First-principles data

Formula, System, Functional, Remark, "Binding energy of H relative to interstitial H at 4.7 Å into the amorphous InGaZnO4, positive for bound, E_F at the a-InGaZnO4 VBM [eV]", "E_b (positive if bound) vs. interstitial H 4.7 Å into amorphous InGaZnO4, E_F at mid-gap of amorphous InGaZnO4 [eV]"
nitrogen on the oxygen site with added hydrogen near the interface of a-Al2O3 on a-InGaZnO4, "d_int = 2.5 Å (in a-InGaZnO4, from interface #1)", DFT-r2SCAN, one site in one model; includes a wider rearrangement of the stack; the passivant doesn't stay bonded at the defect; an unsure charge correction; not checked against measurements, -0.43, -0.43